compound; space group; system; functional; remark; lower limit of the stable charge-state range [e]
monoclinic HfO2; P21/c; F on O's site next to La on Hf's site; HSE06; shallow levels aren't counted; -2